DFT results

Ta2O5 with an amorphous structure, reaction Ta-O + H2S → Ta-SH + H-O of one molecule with one Ta-O bond, at the transition state for a single 1.94 Å bond picked because its product lies low, with 6 O on the attacked Ta and 2 Ta on the leaving O at 133° to the bond
functional: r2SCAN+rVV10
remark: a learned potential made the glass; other bonds change too; the attacked bond doesn't fully break; a higher saddle may lie on the way
attacked-Ta Bader charge: 2.96 e
q_Bader(leaving O): -1.16 e
AIM charge on the sulfur atom from the reactant molecule: -0.28 e
atoms-in-molecules (AIM) net charge of the transferred hydrogen: 0.35 e